Calculated properties

crystal	space group	theory	result
RbOsO3	R-3m	r2SCAN with spin-orbit coupling, self-consistent	K (self-consistent r2SCAN+SOC) -18.03 MJ/m³; magnetocrystalline anisotropy energy (MAE) per magnetic atom from self-consistent r²SCAN calculations -8.090 meV
strontium phosphide (Sr3P2)	P-3m1	GGA-PBE	V/N 31.9 Å^3/atom